crystal	system	theory	remark	result
substitutional F at the O site in a-InGaZnO with In:Ga:Zn = 1:1:2	nearest neighbors of the original O atom: Zn (1.98 Å), In (2.11 Å), Zn (2.13 Å), In (2.21 Å)	DD-PBE0	a learned potential made the glass; not checked against measurements; one site in one model	reaction energy of filling the O vacancy (negative if favourable) (from ½F2, charge 0 when empty and +1 when filled, Fermi level at the conduction band minimum) -3.86 eV; reaction energy of filling the O vacancy (negative if favourable) (from ½F2, charge +2 when empty and +1 when filled, Fermi level at the conduction band minimum) -5.43 eV
F_O defect in a-In-Zn-O (In/Zn = 5/1)	at the position of a host O atom formerly bound to In (2.06 Å), In (2.13 Å) and In (2.24 Å)	DD-PBE0	a learned potential made the glass; not checked against measurements; one site in one model	reaction energy of filling the O vacancy (negative if favourable) (from ½F2, charge 0 when empty and +1 when filled, Fermi level at the conduction band minimum) -4.62 eV
N_O defect in a-In-Ga-O (In/Ga = 1/1)	O site with Ga–O = 1.83 Å and In–O = 2.11, 2.16 Å before defect formation	HSE06 (relaxed in HSE06)	a learned potential made the glass; not checked against measurements, and a related check on crystals missed; one site in one model	reaction energy of filling the O vacancy (negative if favourable) (from ½N2, charge 0 when empty and -1 when filled, Fermi level at the conduction band minimum) -0.12 eV; reaction energy of filling the O vacancy (negative if favourable) (from ½N2, charge +2 when empty and -1 when filled, Fermi level at the conduction band minimum) -0.98 eV
F_O in low-density a-InGaZnO4 (5.53 g/cm³)	oxygen site, original nearest neighbors: Ga 1.86 Å, Zn 1.96 Å, In 2.11 Å	DD-PBE0	a learned potential made the glass; not checked against measurements; one site in one model	reaction energy of filling the O vacancy (negative if favourable) (from ½F2, charge 0 when empty and +1 when filled, Fermi level at the conduction band minimum) -4.18 eV; reaction energy of filling the O vacancy (negative if favourable) (from ½F2, charge +2 when empty and +1 when filled, Fermi level at the conduction band minimum) -5.18 eV
N_O defect in a-Ga-Zn-O (Ga/Zn = 1/2)	in place of an O atom that was bonded to four Zn atoms at 1.96, 1.97, 1.99 and 2.00 Å	DD-PBE0	a learned potential made the glass; not checked against measurements, and a related check on crystals missed; one site in one model	reaction energy of filling the O vacancy (negative if favourable) (from ½N2, charge 0 when empty and -1 when filled, Fermi level at the conduction band minimum) -0.49 eV; reaction energy of filling the O vacancy (negative if favourable) (from ½N2, charge +2 when empty and -1 when filled, Fermi level at the conduction band minimum) -2.31 eV
substitutional N at the O site in a-InGaZnO with In:Ga:Zn = 2:1:1	O site originally coordinated by Zn (1.97 Å) and three In (2.16, 2.18 and 2.26 Å)	HSE06 (relaxed in HSE06)	a learned potential made the glass; not checked against measurements, and a related check on crystals missed; one site in one model	reaction energy of filling the O vacancy (negative if favourable) (from ½N2, charge 0 when empty and -1 when filled, Fermi level at the conduction band minimum) 0.44 eV; reaction energy of filling the O vacancy (negative if favourable) (from ½N2, charge +2 when empty and -1 when filled, Fermi level at the conduction band minimum) 0.62 eV
N on O's site in amorphous In-Ga oxide (In:Ga = 1:2)	at an O site originally bonded to Ga at 1.83 Å, In at 2.06 Å, In at 2.15 Å	DD-PBE0	a learned potential made the glass; not checked against measurements, and a related check on crystals missed; one site in one model	reaction energy of filling the O vacancy (negative if favourable) (from ½N2, charge 0 when empty and -1 when filled, Fermi level at the conduction band minimum) -0.76 eV; reaction energy of filling the O vacancy (negative if favourable) (from ½N2, charge +2 when empty and -1 when filled, Fermi level at the conduction band minimum) -1.97 eV
substitutional Cl at the O site in a-InGaZnO with In:Ga:Zn = 3:1:1	at the position of a host O atom formerly bound to In (2.06 Å), In (2.06 Å) and In (2.17 Å)	HSE	a learned potential made the glass; not checked against measurements; one site in one model	reaction energy of filling the O vacancy (negative if favourable) (from ½Cl2, charge 0 when empty and +1 when filled, Fermi level at the conduction band minimum) -1.60 eV; reaction energy of filling the O vacancy (negative if favourable) (from ½Cl2, charge +2 when empty and +1 when filled, Fermi level at the conduction band minimum) -2.15 eV